r²SCAN+rVV10 gives rubidium scandium telluride (RbSc₅Te₈) (C2/m, No. 12) (remark: without LO-TO splitting) a highest optical phonon frequency at Γ of 271 cm-1.